DFT results

| crystal | case | method | remark | result |
|---|---|---|---|---|
| amorphous indium gallium zinc oxide with an atomic ratio of In:Ga:Zn = 2:1:2 | O atom (bonded to 1 Ga and 3 Zn; 2.61 Å from the defect) at interstitial H (charge +1; as a hydroxyl; nearest metals Zn at 2.4 Å, In at 2.7 Å, In at 2.7 Å, In at 2.8 Å and Zn at 2.9 Å) | LAK on r2SCAN geometries | such values missed their lab check; a learned potential made the glass; the sign means little, as η is near 1 | ¹⁷O quadrupolar coupling constant C_Q -1.89 MHz |
| glassy In2O3 | O atom (bonded to 3 In; 3.10 Å from the defect) at an O vacancy with one H 2.1 Å away (charge -1; as H on metal; the missing O was bonded to 3 In; the metals nearest to the vacant site are In at 1.6 Å, In at 1.8 Å, In at 2.1 Å, In at 3.6 Å and In at 3.8 Å) | LAK on r2SCAN geometries | such values missed their lab check; a learned potential made the glass; it may ionize in a larger cell; metals trap two of the electrons, and in HSE06 such forms are almost never as stable as charge +1 | ¹⁷O quadrupolar coupling constant C_Q 4.48 MHz |
| amorphous In-Ga oxide (In:Ga = 3:1) | O atom (bonded to 2 In and 1 Ga; 3.60 Å from the defect) at interstitial H (charge -1; as a hydroxyl; nearest metals Ga at 2.7 Å, Ga at 2.7 Å, In at 2.8 Å, In at 2.8 Å and Ga at 3.2 Å) | DFT (r2SCAN) | such values missed their lab check; a learned potential made the glass; metals trap two of the electrons, and in HSE06 such forms are almost never as stable as charge +1; includes a lasting rearrangement of the glass | ¹⁷O quadrupolar coupling constant C_Q 5.69 MHz; quadrupolar asymmetry 0.54 |
| amorphous In-Ga-Zn oxide (In:Ga:Zn = 1:3:6) | O atom (bonded to 1 In, 1 Ga and 2 Zn at 1.94 to 2.27 Å), defect-free, quenched sample 5 | LAK on r2SCAN geometries | such values missed their lab check; a learned potential made the glass | ¹⁷O quadrupolar coupling constant C_Q -2.39 MHz |
| amorphous gallium-zinc oxide (1:5 Ga:Zn) | O atom (bonded to 1 Ga and 2 Zn; 2.91 Å from the defect) at an O vacancy holding two H (charge +2; as one H on metal and a hydroxyl; the missing O was bonded to 1 Ga and 3 Zn; nearest metals Ga at 1.8 Å, Zn at 1.9 Å, Zn at 2.5 Å, Ga at 3.2 Å and Zn at 3.2 Å) | DFT (r2SCAN) | such values missed their lab check; a learned potential made the glass | ¹⁷O quadrupolar coupling constant C_Q 3.60 MHz; quadrupolar asymmetry 0.35 |
| amorphous indium-zinc oxide (5:1 In:Zn) | O atom (bonded to 3 In at 2.07 Å), pristine, quenched model 4 | LAK on r2SCAN geometries | such values missed their lab check; a learned potential made the glass | ¹⁷O quadrupolar coupling constant C_Q 5.38 MHz |
| amorphous indium gallium zinc oxide with an atomic ratio of In:Ga:Zn = 1:2:1 | O atom (bonded to 1 Ga and 3 Zn at 1.91 to 2.08 Å), pristine, quenched model 5 | r2SCAN with semicore states | such values missed their lab check; a learned potential made the glass | ¹⁷O quadrupolar coupling constant C_Q 1.34 MHz |
| amorphous gallium-zinc oxide (1:1 Ga:Zn) | O atom (bonded to 2 Ga and 1 Zn; 3.21 Å from the defect) at an O vacancy with one H 3.9 Å away (charge -1; as H on metal; the missing O was bonded to 3 Ga; the metals nearest to the vacant site are Ga at 1.3 Å, Ga at 1.5 Å, Zn at 1.8 Å, Zn at 3.2 Å and Zn at 3.3 Å) | HSE06 on r2SCAN geometries | such values missed their lab check; a learned potential made the glass; metals trap two of the electrons | ¹⁷O quadrupolar coupling constant C_Q 5.90 MHz |
| amorphous indium-gallium oxide (2:1 In:Ga) | O atom (bonded to 2 In and 2 Ga; 3.07 Å from the defect) at interstitial H (charge +1; as a hydroxyl; nearest metals Ga at 2.5 Å, In at 2.7 Å, In at 2.8 Å, Ga at 3.1 Å and In at 3.1 Å) | HSE06 on r2SCAN geometries | such values missed their lab check; a learned potential made the glass; includes a lasting rearrangement of the glass | ¹⁷O quadrupolar coupling constant C_Q 2.22 MHz |
| amorphous indium gallium zinc oxide with an atomic ratio of In:Ga:Zn = 3:2:1 | O atom (bonded to 2 In and 1 Ga; 3.55 Å from the defect) at an O vacancy (charge +2; the missing O was bonded to 2 In, 1 Ga and 1 Zn; nearest metals In at 2.4 Å, In at 2.5 Å, Ga at 2.6 Å, Zn at 2.9 Å and Zn at 3.0 Å) | LAK on r2SCAN geometries | such values missed their lab check; a learned potential made the glass | ¹⁷O quadrupolar coupling constant C_Q 3.55 MHz |
| amorphous indium-gallium oxide (1:5 In:Ga) | O atom (bonded to 4 Ga; 3.61 Å from the defect) at an O vacancy holding two H (charge 0; as two H on metals; the missing O was bonded to 3 Ga; nearest metals Ga at 1.9 Å, Ga at 1.9 Å, Ga at 2.1 Å, Ga at 3.1 Å and Ga at 3.6 Å) | HSE06 on r2SCAN geometries | such values missed their lab check; a learned potential made the glass | ¹⁷O quadrupolar coupling constant C_Q -3.22 MHz |
| amorphous In-Ga-Zn oxide (In:Ga:Zn = 10:1:1) | O atom (bonded to 2 In and 1 Zn at 1.86 to 2.13 Å), defect-free, quenched sample 7 | r2SCAN with semicore states | such values missed their lab check; a learned potential made the glass | ¹⁷O quadrupolar coupling constant C_Q 3.43 MHz |
| amorphous indium gallium zinc oxide with an atomic ratio of In:Ga:Zn = 1:4:1 | O atom (bonded to 1 In, 1 Ga and 1 Zn; 3.03 Å from the defect) at an O vacancy (charge +2; the missing O was bonded to 3 Ga; nearest metals Ga at 1.7 Å, Ga at 2.3 Å, Ga at 2.3 Å, Ga at 3.4 Å and Ga at 3.6 Å) | LAK on r2SCAN geometries | such values missed their lab check; a learned potential made the glass | ¹⁷O quadrupolar coupling constant C_Q 4.58 MHz |
| amorphous indium gallium zinc oxide with an atomic ratio of In:Ga:Zn = 2:1:3 | O atom (bonded to 2 In, 1 Ga and 1 Zn; 3.10 Å from the defect) at an O vacancy (charge 0; the missing O was bonded to 1 In, 1 Ga and 1 Zn; nearest metals Ga at 1.7 Å, Zn at 1.7 Å, In at 2.2 Å, In at 3.0 Å and Zn at 3.3 Å) | HSE06 on r2SCAN geometries | such values missed their lab check; a learned potential made the glass | ¹⁷O quadrupolar coupling constant C_Q -1.49 MHz |
| amorphous indium gallium zinc oxide with an atomic ratio of In:Ga:Zn = 4:1:1 | O atom (bonded to 1 In, 1 Ga and 2 Zn at 1.90 to 2.14 Å), pristine, quenched model 7 | r2SCAN with semicore states | such values missed their lab check; a learned potential made the glass | ¹⁷O quadrupolar coupling constant C_Q 2.94 MHz |
| amorphous indium gallium zinc oxide with an atomic ratio of In:Ga:Zn = 2:3:1 | O atom (bonded to 1 Ga and 2 Zn; 1.49 Å from the defect) at interstitial H (charge -1; as a hydroxyl; nearest metals Ga at 2.1 Å, Ga at 2.3 Å, In at 2.4 Å, Zn at 2.7 Å and Zn at 3.2 Å) | LAK on r2SCAN geometries | such values missed their lab check; a learned potential made the glass; the structure isn't a minimum in HSE06; metals trap two of the electrons, and in HSE06 such forms are almost never as stable as charge +1; the sign means little, as η is near 1 | ¹⁷O quadrupolar coupling constant C_Q -2.06 MHz |
| amorphous indium-gallium oxide (1:2 In:Ga) | O atom (bonded to 2 In and 1 Ga; 2.36 Å from the defect) at an O vacancy (charge +2; the missing O was bonded to 2 In and 1 Ga; nearest metals Ga at 2.0 Å, In at 2.1 Å, In at 2.5 Å, In at 3.0 Å and In at 3.2 Å) | HSE06 on r2SCAN geometries | such values missed their lab check; a learned potential made the glass | ¹⁷O quadrupolar coupling constant C_Q 5.93 MHz |
| amorphous gallium-zinc oxide (1:2 Ga:Zn) | O atom (bonded to 5 Zn; to 4 Zn without the defect; 3.20 Å from the defect) at interstitial H (charge +1; as a hydroxyl; nearest metals Zn at 2.4 Å, Zn at 2.5 Å, Ga at 2.6 Å, Zn at 2.7 Å and Ga at 3.4 Å) | HSE06 on r2SCAN geometries | such values missed their lab check; a learned potential made the glass; includes a lasting rearrangement of the glass | ¹⁷O quadrupolar coupling constant C_Q 1.76 MHz |
| amorphous indium gallium zinc oxide with an atomic ratio of In:Ga:Zn = 2:1:1 | O atom (bonded to 4 In; 2.92 Å from the defect) at an O vacancy (charge +2; the missing O was bonded to 3 In and 1 Ga; nearest metals In at 2.2 Å, In at 2.3 Å, Ga at 2.4 Å, In at 2.5 Å and In at 3.3 Å) | HSE06 on r2SCAN geometries | such values missed their lab check; a learned potential made the glass | ¹⁷O quadrupolar coupling constant C_Q 2.98 MHz |
| amorphous InGaZnO4 generated with a cooling rate of 270 K/ps | O atom (bonded to 1 In, 1 Ga and 2 Zn; 3.18 Å from the defect) at an O vacancy with one H 4.6 Å away (charge +1; as H on metal; the missing O was bonded to 1 In and 3 Zn; the metals nearest to the vacant site are Zn at 1.9 Å, Zn at 2.3 Å, In at 2.6 Å, Zn at 2.9 Å and Ga at 3.2 Å) | DFT (r2SCAN) | such values missed their lab check; a learned potential made the glass; includes a lasting rearrangement of the glass | ¹⁷O quadrupolar coupling constant C_Q 2.64 MHz; quadrupolar asymmetry 0.75 |
| amorphous indium-zinc oxide (1:1 In:Zn) | O atom (bonded to 2 In and 2 Zn; 3.49 Å from the defect) at interstitial H (charge -1; as H on metal; nearest metals In at 1.8 Å, In at 2.7 Å, Zn at 2.9 Å, In at 2.9 Å and Zn at 3.5 Å) | HSE06 on r2SCAN geometries | such values missed their lab check; a learned potential made the glass; the structure isn't a minimum in HSE06; usually not the lowest form at this charge | ¹⁷O quadrupolar coupling constant C_Q -2.62 MHz |
| amorphous In-Ga-Zn oxide (In:Ga:Zn = 3:1:1) | O atom (bonded to 3 In and 1 Ga; 3.71 Å from the defect) at interstitial H (charge +1; as a hydroxyl; nearest metals In at 2.4 Å, Zn at 2.6 Å, In at 2.6 Å, In at 2.9 Å and Ga at 3.0 Å) | DFT (r2SCAN) | such values missed their lab check; a learned potential made the glass | ¹⁷O quadrupolar coupling constant C_Q 1.00 MHz; quadrupolar asymmetry 0.49 |
| amorphous In-Zn oxide (In:Zn = 1:2) | O atom (bonded to 2 In and 2 Zn; 3.81 Å from the defect) at interstitial H (charge -1; as H on metal; nearest metals Zn at 1.6 Å, Zn at 1.8 Å, Zn at 2.5 Å, In at 2.9 Å and Zn at 3.3 Å) | HSE06 on r2SCAN geometries | such values missed their lab check; a learned potential made the glass; usually not the lowest form at this charge | ¹⁷O quadrupolar coupling constant C_Q 2.28 MHz |
| amorphous indium-zinc oxide (2:1 In:Zn) | O atom (neighbours In at 2.10 Å (which has 5 O), In at 2.11 Å (5 O), In at 2.14 Å (5 O); 2.44 Å from the defect) at an O vacancy holding two H (charge 0; as two H on metals; the missing O was bonded to 4 In; nearest metals In at 2.1 Å, In at 2.3 Å, In at 2.4 Å, In at 2.8 Å and Zn at 3.7 Å) | HSE06 on r2SCAN geometries | such values missed their lab check; a learned potential made the glass | ¹⁷O quadrupolar coupling constant C_Q 5.01 MHz; quadrupolar asymmetry 0.56 |
| amorphous indium gallium zinc oxide with an atomic ratio of In:Ga:Zn = 1:1:4 | O atom (bonded to 1 In and 3 Zn at 1.96 to 2.11 Å), pristine, quenched model 6 | r2SCAN with semicore states | such values missed their lab check; a learned potential made the glass | ¹⁷O quadrupolar coupling constant C_Q 3.16 MHz |
| amorphous gallium-zinc oxide (5:1 Ga:Zn) | O atom (bonded to 2 Ga and 1 Zn; 2.95 Å from the defect) at an O vacancy (charge +2; the missing O was bonded to 3 Ga; nearest metals Ga at 1.9 Å, Ga at 2.8 Å, Ga at 2.9 Å, Ga at 3.1 Å and Ga at 3.6 Å) | DFT (r2SCAN) | such values missed their lab check; a learned potential made the glass; includes a lasting rearrangement of the glass | ¹⁷O quadrupolar coupling constant C_Q 4.36 MHz; quadrupolar asymmetry 0.61 |
| amorphous Ga2O3 | O atom (bonded to 3 Ga; 2.38 Å from the defect) at an O vacancy with one H 2.1 Å away (charge -1; as H on metal; the missing O was bonded to 3 Ga; the metals nearest to the vacant site are Ga at 1.4 Å, Ga at 1.6 Å, Ga at 2.2 Å, Ga at 3.2 Å and Ga at 3.6 Å) | HSE06 on r2SCAN geometries | such values missed their lab check; a learned potential made the glass; metals trap two of the electrons | ¹⁷O quadrupolar coupling constant C_Q 4.88 MHz |
| amorphous In-Ga-Zn oxide (In:Ga:Zn = 1:3:2) | O atom (bonded to 2 Ga and 2 Zn; 2.84 Å from the defect) at an O vacancy holding two H (charge 0; as two H on metals; the missing O was bonded to 2 Ga and 2 Zn; nearest metals Zn at 1.9 Å, Ga at 2.0 Å, Ga at 2.1 Å, Zn at 2.4 Å and Zn at 3.4 Å) | HSE06 on r2SCAN geometries | such values missed their lab check; a learned potential made the glass; the sign means little, as η is near 1 | ¹⁷O quadrupolar coupling constant C_Q -2.37 MHz |